Calculated properties

HfO2:Gd (Pca2₁, 6.25% cation-site substitution, 1.56% of O sites vacant for charge balance), in-plane cell vectors of the polar phase's (111) plane scaled by +3% biaxial strain, own orientation of lowest energy, one special quasi-random Hf30Gd2O63 cell
functional: r2SCAN+rVV10
effective coordination of Gd atoms: 6.5
d_mean(Gd), bond length: 2.317 Å
effective coordination of Hf atoms: 6.4
d_mean(Hf), bond length: 2.136 Å
effective coordination of O atoms: 3.3
d_mean(O), bond length: 2.144 Å